DFT results

We ran the Boltzmann equation for a metal (r²SCAN, scaled by Ziman's formula, with PBEsol's spin-orbit correction) on cubic CuRu₃Hf₄Sb₄ (P4̄3m, no. 215) (spin-orbit: if heavy) and found that its r2SCAN Ziman electron-phonon resistivity at 77 K, SOC-corrected where applicable is 11.50 micro-ohm cm.
We ran the Boltzmann equation for a metal (r²SCAN, scaled by Ziman's formula, with PBEsol's spin-orbit correction) on orthorhombic Pt₂Ta (Cmcm, no. 63) (spin-orbit: if heavy) and found that its r2SCAN Ziman electron-phonon resistivity at 77 K, SOC-corrected where applicable is 5.52 micro-ohm cm.
We ran the Boltzmann equation for a metal (r²SCAN, scaled by Ziman's formula, with PBEsol's spin-orbit correction) on tetragonal AlPd₄Hf (I4/mmm, no. 139) (spin-orbit: if heavy) and found that its r2SCAN Ziman electron-phonon resistivity at 77 K, SOC-corrected where applicable is 2.68 micro-ohm cm.
When rhombohedral ReMo₂WK₂O₁₂ (R3̄m, no. 166) (spin-orbit: if heavy) is calculated with the Boltzmann equation for a metal (r²SCAN, scaled by Ziman's formula, with PBEsol's spin-orbit correction), the r2SCAN Ziman electron-phonon resistivity at 77 K, SOC-corrected where applicable is 1.11 micro-ohm cm.
When hexagonal Hf₃CaB₈ (P6/mmm, no. 191) (spin-orbit: if heavy) is calculated with the Boltzmann equation for a metal (r²SCAN, scaled by Ziman's formula, with PBEsol's spin-orbit correction), the r2SCAN Ziman electron-phonon resistivity at 77 K, SOC-corrected where applicable is 0.80 micro-ohm cm.